First-principles data

Task: estimate the r2SCAN result for cleavage fracture on a (111) plane decorated with Pb_Al substitutional defects in Al (Fm-3m, cubic) (Pb coverage 3.63 atoms nm⁻² or 1 per 4 primitive 1×1 cells, no net cell charge, cleavage through a 2.30 Å interlayer gap).
Answer: unrelaxed cleavage energy at full separation 1.279 J/m2

Q: What does r2SCAN give for cleavage along the (111) plane of SiC (F-43m, cubic) (cleaved between atomic layers 1.89 Å apart, one surface Si-terminated and the other C-terminated) (remark: may depend on the slab's thickness)?
A: The unrelaxed cleavage energy at full separation is 7.482 J/m2.

Q: What does r2SCAN give for cleavage through a sheet of In on Al sites in the (10-10) plane of AlN (P63mc) (wurtzite structure, 1.62 In per nm² or 1 per 4 primitive cells of the plane, neutral cell, cut between atomic planes 1.79 Å apart, with Al and N outermost on both sides)?
A: The energy per unit area to pull the two half-crystals rigidly apart by 0.25 Å is 0.563 J/m2, the energy per unit area to pull the two half-crystals rigidly apart by 0.45 Å is 1.386 J/m2, the energy per unit area to pull the two half-crystals rigidly apart by 0.65 Å is 2.234 J/m2, the energy per unit area to pull the two half-crystals rigidly apart by 0.9 Å is 3.169 J/m2, the energy per unit area to pull the two half-crystals rigidly apart by 1.4 Å is 4.460 J/m2 and the energy per unit area to pull the two half-crystals rigidly apart by 2.2 Å is 5.352 J/m2.

Task: estimate the r2SCAN result for (111) cleavage through a layer of interstitial Cu in Si (Fd-3m, cubic) (Cu coverage 1.95 atoms nm⁻² or 1 per 4 primitive 1×1 cells, no net cell charge, cleavage through a 2.36 Å interlayer gap).
Answer: energy per unit area to pull the two half-crystals rigidly apart by 0.25 Å 0.244 J/m2, energy per unit area to pull the two half-crystals rigidly apart by 0.45 Å 0.616 J/m2, energy per unit area to pull the two half-crystals rigidly apart by 0.52 Å 0.756 J/m2, energy per unit area to pull the two half-crystals rigidly apart by 0.65 Å 1.016 J/m2, energy per unit area to pull the two half-crystals rigidly apart by 0.9 Å 1.481 J/m2 and energy per unit area to pull the two half-crystals rigidly apart by 1.4 Å 2.217 J/m2

Task: estimate the r2SCAN result for cleavage through a sheet of Ge on Ag sites in the (111) plane of Ag (Fm-3m) (3.42 Ge per nm² or 1 per 4 primitive cells of the plane, neutral cell, cut between atomic planes 2.37 Å apart).
Answer: energy per unit area to pull the two half-crystals rigidly apart by 2.2 Å 1.500 J/m2 and unrelaxed cleavage energy at full separation 1.674 J/m2

Q: What does r2SCAN give for cleavage on the (0001) plane of Si3N4 (P63/m) (β-Si3N4-type structure, cut between atomic planes 1.45 Å apart, with Si and N outermost on both sides)?
A: The energy per unit area to pull the two half-crystals rigidly apart by 1.4 Å is 6.297 J/m2, the energy per unit area to pull the two half-crystals rigidly apart by 1.9 Å is 7.092 J/m2, the energy per unit area to pull the two half-crystals rigidly apart by 2.6 Å is 7.479 J/m2, the energy per unit area to pull the two half-crystals rigidly apart by 3.6 Å is 7.624 J/m2 and the unrelaxed cleavage energy at full separation is 7.671 J/m2.

Task: estimate the r2SCAN result for cleavage on the (100) plane of NaCl (Fm-3m) (cut between atomic planes 2.80 Å apart, with Na and Cl outermost on both sides).
Answer: energy per unit area to pull the two half-crystals rigidly apart by 0.15 Å 0.020 J/m2, energy per unit area to pull the two half-crystals rigidly apart by 0.3 Å 0.062 J/m2, energy per unit area to pull the two half-crystals rigidly apart by 0.45 Å 0.111 J/m2, energy per unit area to pull the two half-crystals rigidly apart by 0.6 Å 0.161 J/m2, energy per unit area to pull the two half-crystals rigidly apart by 0.8 Å 0.220 J/m2 and energy per unit area to pull the two half-crystals rigidly apart by 1.05 Å 0.279 J/m2

Q: What does r2SCAN give for cleavage along the (310) plane of Cu (Fm-3m, cubic) (cleaved between atomic layers spaced 0.56 Å apart)?
A: The energy per unit area to pull the two half-crystals rigidly apart by 1.4 Å is 2.556 J/m2, the energy per unit area to pull the two half-crystals rigidly apart by 1.9 Å is 3.141 J/m2, the energy per unit area to pull the two half-crystals rigidly apart by 2.6 Å is 3.584 J/m2, the energy per unit area to pull the two half-crystals rigidly apart by 3.6 Å is 3.824 J/m2 and the unrelaxed cleavage energy at full separation is 3.909 J/m2.

Task: estimate the r2SCAN result for cleavage along the (010) plane of NiSi (Pnma, orthorhombic) (MnP structure, setting with c > a > b, interlayer spacing 1.67 Å at the cut, mixed Ni–Si termination on both surfaces).
Answer: energy per unit area to pull the two half-crystals rigidly apart by 1.4 Å 3.289 J/m2, energy per unit area to pull the two half-crystals rigidly apart by 1.9 Å 3.834 J/m2, energy per unit area to pull the two half-crystals rigidly apart by 2.6 Å 4.132 J/m2, energy per unit area to pull the two half-crystals rigidly apart by 3.6 Å 4.244 J/m2 and unrelaxed cleavage energy at full separation 4.284 J/m2

Task: estimate the r2SCAN result for (0001) cleavage through a layer of interstitial B in Ru (P63/mmc, hexagonal) (B coverage 3.95 atoms nm⁻² or 1 per 4 primitive 1×1 cells, no net cell charge, cleavage through a 2.13 Å interlayer gap).
Answer: energy per unit area to pull the two half-crystals rigidly apart by 2.2 Å 5.130 J/m2 and unrelaxed cleavage energy at full separation 5.540 J/m2

Q: What does r2SCAN give for cleavage along the (211) plane of NbC (Fm-3m, cubic) (a cut that shares one atomic plane's atoms between the two sides, with C outermost on one side and Nb on the other) (remark: r2SCAN probably overstates the clean faces' magnetism; this cut was chosen for its relaxed work, and a flat one may break fewer bonds)?
A: The energy per unit area to pull the two half-crystals rigidly apart by 1.4 Å is 5.817 J/m2, the energy per unit area to pull the two half-crystals rigidly apart by 1.9 Å is 6.988 J/m2, the energy per unit area to pull the two half-crystals rigidly apart by 2.6 Å is 7.787 J/m2, the energy per unit area to pull the two half-crystals rigidly apart by 3.6 Å is 8.177 J/m2 and the unrelaxed cleavage energy at full separation is 8.344 J/m2.

Q: What does r2SCAN give for cleavage along the (111) plane of Pt (Fm-3m, cubic) (cleaved between atomic layers spaced 2.27 Å apart) (remark: a lower, probably false magnetic state was set aside)?
A: The energy per unit area to pull the two half-crystals rigidly apart by 0.15 Å is 0.135 J/m2, the energy per unit area to pull the two half-crystals rigidly apart by 0.3 Å is 0.452 J/m2, the energy per unit area to pull the two half-crystals rigidly apart by 0.45 Å is 0.843 J/m2, the energy per unit area to pull the two half-crystals rigidly apart by 0.6 Å is 1.239 J/m2, the energy per unit area to pull the two half-crystals rigidly apart by 0.8 Å is 1.719 J/m2 and the energy per unit area to pull the two half-crystals rigidly apart by 1.05 Å is 2.203 J/m2.

Q: What does r2SCAN give for cleavage along the (010) plane of TiSi2 (Fddd, orthorhombic) (C54 phase, b < a < c, cleaved at the 1.20 Å interlayer spacing, both surfaces terminated by Ti and Si)?
A: The energy per unit area to pull the two half-crystals rigidly apart by 0.15 Å is 0.128 J/m2, the energy per unit area to pull the two half-crystals rigidly apart by 0.3 Å is 0.450 J/m2, the energy per unit area to pull the two half-crystals rigidly apart by 0.45 Å is 0.881 J/m2, the energy per unit area to pull the two half-crystals rigidly apart by 0.6 Å is 1.362 J/m2, the energy per unit area to pull the two half-crystals rigidly apart by 0.8 Å is 2.010 J/m2 and the energy per unit area to pull the two half-crystals rigidly apart by 1.05 Å is 2.740 J/m2.

Q: What does PBEsol give for cleavage fracture on a (0001) plane decorated with In_Co substitutional defects in Co (P63/mmc, hexagonal) (In coverage 4.78 atoms nm⁻² or 1 per 4 primitive 1×1 cells, no net cell charge, cleavage through a 1.98 Å interlayer gap)?
A: The energy per unit area to pull the two half-crystals rigidly apart by 2.2 Å is 3.903 J/m2 and the unrelaxed cleavage energy at full separation is 4.180 J/m2.

Task: estimate the r2SCAN result for cleavage along the (110) plane of CaF2 (Fm-3m, cubic) (CaF2 prototype, layer spacing at the cut 1.92 Å, each side ending in a mixed Ca/F plane).
Answer: energy per unit area to pull the two half-crystals rigidly apart by 0.15 Å 0.061 J/m2, energy per unit area to pull the two half-crystals rigidly apart by 0.3 Å 0.203 J/m2, energy per unit area to pull the two half-crystals rigidly apart by 0.45 Å 0.378 J/m2, energy per unit area to pull the two half-crystals rigidly apart by 0.49 Å 0.427 J/m2, energy per unit area to pull the two half-crystals rigidly apart by 0.6 Å 0.562 J/m2 and energy per unit area to pull the two half-crystals rigidly apart by 0.8 Å 0.791 J/m2

Task: estimate the r2SCAN result for cleavage along the (10-11) plane of Be (P63/mmc, hexagonal) (cleaved between atomic layers spaced 1.43 Å apart).
Answer: energy per unit area to pull the two half-crystals rigidly apart by 1.4 Å 3.510 J/m2, energy per unit area to pull the two half-crystals rigidly apart by 1.9 Å 3.762 J/m2, energy per unit area to pull the two half-crystals rigidly apart by 2.6 Å 3.887 J/m2, energy per unit area to pull the two half-crystals rigidly apart by 3.6 Å 3.965 J/m2 and unrelaxed cleavage energy at full separation 3.996 J/m2